{"formula": "SrSe", "sg": "Fm-3m", "case": "neutral Sr vacancy, 32-atom cell", "xc": "PBE0", "remark": "doubtful", "total spin magnetic moment of the cell [μB]": 2}
{"formula": "AgInFe4O8", "sg": "I-4m2", "case": "neutral O vacancy (next to 1 Ag and 3 Fe), 28-atom cell", "xc": "WC", "remark": "doubtful: the moment doesn't fit the electron count, so bands are partly filled on this k-mesh", "total spin magnetic moment of the cell [μB]": 2.486, "maximum local spin moment [μB]": 3.733}
{"formula": "KBBF (KBe2BO3F2)", "case": "neutral potassium-site vacancy, supercell size: 36 atoms", "xc": "GGA-PBE", "total spin magnetic moment of the cell [μB]": 0.998, "maximum local spin moment [μB]": 0.105}
{"formula": "Sb2SSeI2", "sg": "Pmn21", "case": "neutral S-on-Sb antisite (3-fold site), 24-atom cell", "xc": "PBE+D3(BJ)", "remark": "doubtful", "total spin magnetic moment of the cell [μB]": 1}
{"formula": "inverse spinel Mg2SnO4", "sg": "Imma, No. 74", "case": "indium-for-tin substitution, 1 out of 4", "xc": "GGA-PBE", "total spin magnetic moment of the cell [μB]": 1, "maximum local spin moment [μB]": 0.210}
{"formula": "rhombohedral CrGaO3", "sg": "R32, No. 155", "case": "neutral fluorine in an interstitial position, supercell size: 40 atoms", "xc": "GGA-PBEsol", "total spin magnetic moment of the cell [μB]": 1.001, "maximum local spin moment [μB]": 2.654}
{"formula": "rhombohedral PbCdSSe", "sg": "R3m, No. 160", "case": "neutral lead-site vacancy, supercell size: 28 atoms", "xc": "r2SCAN+rVV10", "remark": "doubtful", "total spin magnetic moment of the cell [μB]": 0.000}
{"formula": "rhombohedral VO", "sg": "R-3m, No. 166", "case": "molybdenum-for-vanadium substitution, 1 out of 16", "xc": "GGA-PBE", "total spin magnetic moment of the cell [μB]": 0.901, "maximum local spin moment [μB]": 1.804}
{"formula": "cubic Cs2MnF6", "sg": "Fm-3m, No. 225", "case": "neutral manganese-site vacancy, supercell size: 36 atoms", "xc": "PBE+U", "total spin magnetic moment of the cell [μB]": 13, "maximum local spin moment [μB]": 2.849}
{"formula": "orthorhombic HfZr2TiO8", "sg": "Cmmm, No. 65", "case": "phosphorus-for-oxygen substitution (next to 1 Hf and 2 Zr), 1 out of 16", "xc": "vdW-DF-C09", "total spin magnetic moment of the cell [μB]": 1, "maximum local spin moment [μB]": 0.583}
{"formula": "monoclinic Ba2YInTe5", "sg": "P2_1, No. 4", "case": "antimony-for-tellurium substitution (next to 2 Y), 1 out of 20", "xc": "rev-vdW-DF2", "total spin magnetic moment of the cell [μB]": 1.001, "maximum local spin moment [μB]": 0.224}
{"formula": "orthorhombic MgCdSSe", "sg": "Pmm2, No. 25", "case": "phosphorus-for-selenium substitution, 1 out of 8", "xc": "GGA-PBEsol", "total spin magnetic moment of the cell [μB]": 1, "maximum local spin moment [μB]": 0.274}
{"formula": "2H-WS2", "sg": "P6_3/mmc, No. 194", "case": "gallium-for-tungsten substitution, +4.5% biaxial strain in the (0001) plane, 1/8 doping", "xc": "GGA-PBE", "remark": "doubtful", "total spin magnetic moment of the cell [μB]": 0.128, "maximum local spin moment [μB]": 0.035}
{"formula": "triclinic LaBN2", "sg": "P-1, No. 2", "case": "neutral boron-site vacancy (site 1 of 3), supercell size: 24 atoms", "xc": "GGA-PBEsol", "total spin magnetic moment of the cell [μB]": 1, "maximum local spin moment [μB]": 0.154}
{"formula": "monoclinic Al4SbPAs2", "sg": "Pm, No. 6", "case": "neutral phosphorus-site vacancy, supercell size: 32 atoms", "xc": "r²SCAN", "total spin magnetic moment of the cell [μB]": 0.999, "maximum local spin moment [μB]": 0.091}
{"formula": "orthorhombic NaGe2N3", "sg": "Cmc2_1, No. 36", "case": "silicon-for-nitrogen substitution (4-fold site), 1 out of 18", "xc": "GGA-PBE", "total spin magnetic moment of the cell [μB]": 1, "maximum local spin moment [μB]": 0.218}
{"formula": "cubic Co23B6", "sg": "Fm-3m, No. 225", "case": "neutral boron-site vacancy, supercell size: 29 atoms", "xc": "GGA-PBE", "remark": "doubtful", "total spin magnetic moment of the cell [μB]": 31.65}
{"formula": "trigonal MgPbI4", "sg": "P-3m1, No. 164", "case": "neutral iodine-site vacancy (next to 3 Pb), supercell size: 24 atoms", "xc": "DFT-LDA", "total spin magnetic moment of the cell [μB]": 0.997, "maximum local spin moment [μB]": 0.226}
{"formula": "Ge3Si3N8", "sg": "C2", "case": "In substituting for Si (site 1 of 2), 1 in 6", "xc": "GGA-PBEsol", "total spin magnetic moment of the cell [μB]": 0.999, "maximum local spin moment [μB]": 0.099}
{"formula": "tetragonal SnS2", "sg": "I4_1/amd, No. 141", "case": "indium-for-tin substitution, 1 out of 8", "xc": "GGA-PBE", "remark": "doubtful: the moment doesn't fit the electron count, so bands are partly filled on this k-mesh", "total spin magnetic moment of the cell [μB]": 0.863, "maximum local spin moment [μB]": 0.080}
{"formula": "rhombohedral Ga3AlO6", "sg": "R3, No. 146", "case": "zinc-for-gallium substitution (site 1 of 3), 1 out of 12", "xc": "GGA-PBEsol", "total spin magnetic moment of the cell [μB]": 1, "maximum local spin moment [μB]": 0.120}
{"formula": "Ba2YTaO6", "sg": "Fm-3m", "case": "W substituting for Ta, 1 in 4", "xc": "WC", "remark": "doubtful", "total spin magnetic moment of the cell [μB]": 0.333, "maximum local spin moment [μB]": 0.201}
{"formula": "tetragonal Ba2F2BrCl", "sg": "P4mm, No. 99", "case": "neutral fluorine-site vacancy, supercell size: 24 atoms", "xc": "GGA-PBE", "remark": "doubtful: a missing or small moment may come from starting with too little spin, or none", "total spin magnetic moment of the cell [μB]": 0.000, "maximum local spin moment [μB]": 0.000}
{"formula": "BiSbSeTe2", "case": "iodine-for-tellurium substitution (site 2 of 4) in a sheet, 1 out of 8", "xc": "PBE+D3(BJ)", "remark": "doubtful", "total spin magnetic moment of the cell [μB]": 0.129, "maximum local spin moment [μB]": 0.017}